First-principles data

Hf3Fe2Si3 (Cmcm) | r²SCAN | log moment slope with log volume 2.15 | hydrostatic bulk modulus 158 GPa